When the reaction W((CH3)3CN)* + O* → W(CH3C(CH2)(CH3)N)* + OH* on W(110) is calculated with r2SCAN+rVV10//rev-vdW-DF2 (remark: the same calculation in rev-vdW-DF2 missed its lab check; a bond is so stretched that an adsorbate may be little more than its pieces; a ligand is bound by another atom than usual; the barrier may be far too high, as the path may not begin at the reactant's lowest pose), the activation barrier from the separately adsorbed reactants is 2.21 eV.
We ran r2SCAN+rVV10 on the reaction O-H* + Si(OH)(OtBu)3 → O-Si(OH)(OtBu)2* + tBuOH (Si(OH)(OtBu)3 = tris(tert-butoxy)(hydroxy)silane) on amorphous SiO$_2$ with 4.1 OH per 100 Å² of surface (lateral cell area: 1.45 nm²) (remark: not checked against measurements; one patch of a glass that a learned potential made; the slab has a lower form) and found that its reaction energy (from the separated reactants to the adsorbed products) is -1.56 eV, its reaction energy (from the separated reactants to the separated products) is -1.13 eV and its desorption energy of the gaseous product is 0.43 eV.
When the reaction Ru(acac)(CO)* → Ru(acac)* + CO* on Ru(10-11) (acac: acetylacetonate) is calculated with r2SCAN+rVV10//rev-vdW-DF2 (remark: this method puts whole depositions too far uphill; close to its periodic image, so may depend on the cell's size), the reaction energy (each species adsorbed separately) is 0.18 eV.
When wurtzite Al$_{0.75}$Sc$_{0.25}$N with Zn on 12.5% of the cation sites and compensating vacancies on 4.17% of the N sites (zero stress, one Al$_{30}$Sc$_{12}$Zn$_6$N$_{46}$ special quasirandom structure (SQS), single-domain) is calculated with DFT-LDA (remark: not checked against measurements), the elastic constant C11 is 270 GPa, the elastic constant C12 is 138 GPa, the elastic constant C13 is 117 GPa, the elastic constant C33 is 176 GPa and the elastic constant C44 is 88 GPa.
When a Ru interstitial (Ru$_{i}$) in monoclinic HfO$_2$ in #14 (charge -1, spin 1/2, about C1 symmetry, nucleus: O with 4 Hf at 2.18 to 2.32 Å and 1 Ru at 2.28 Å, 2.28 Å from the atom with the most spin) is calculated with r2SCAN on HSE06 geometries (remark: this charge is never the stable one), the quadrupole coupling eQVzz/h of ¹⁷O is -1.65 MHz and the net spin on the atom (in its Voronoi cell) is 0.083 electrons.
When an O atom (bonded to 2 In and 1 Zn; 3.56 Å from the defect) at an O vacancy holding two H (charge 0; as two H on metals; the missing O was bonded to 2 In and 1 Ga; nearest metals In at 1.8 Å, Ga at 1.8 Å, In at 2.3 Å, Ga at 3.1 Å and Ga at 3.2 Å) in amorphous 1:3:2 indium-gallium-zinc oxide is calculated with HSE06 on r2SCAN geometries (remark: such values missed their lab check; a learned potential made the glass), the quadrupole coupling C_Q of ¹⁷O is 6.41 MHz.
When Sb substituting for Ga (Sb$_{Ga}$) in InGaZnO$_4$ in #10 (no cation disorder, net spin moment per supercell 0 μB in charge state +2 and 1 μB in charge state +1) is calculated with HISS (remark: one charge is never the lowest (negative U)), the mass-weighted displacement ΔQ between the charge states (+2/+1) is 3.61 amu^½ Å and the largest displacement of an atom between the charge states (+2/+1) is 0.22 Å.
We ran rev-vdW-DF2 on 2L InSe (parallel, AbbA BccB → AbbA CaaC midpoint) (planes listed from the bottom, A/B/C for anions, vertical displacement field given as D/ε0, positive values point upward, atomic coordinates frozen) (remark: not checked against measurements) and found that its energy relative to AbbA BccB stacking at 2 V/nm is 19.55 meV per unit cell.